compound & symmetry & system & theory & result \\
\hline
NiAl & Pm-3m & randomly placed Ta atoms on Al sites, 2.8 per 100 lattice sites, or 6% of the Al sites, begun with parallel moments & DFT-PBEsol & approximate percentage of the projected density of states at EF on Ni atoms 85 %; approximate percentage of the projected density of states at EF on Al atoms 8 %; approximate percentage of the projected density of states at EF on Ta atoms 8 % \\
Ta & Im-3m, #229 & randomly distributed substitutional Mg on Ta sites, 6.0 per 100 lattice sites & r2SCAN on PBEsol geometries & approximate percentage of the projected density of states at EF on Ta atoms 100 %; approximate percentage of the projected density of states at EF on Mg atoms 0.0 % \\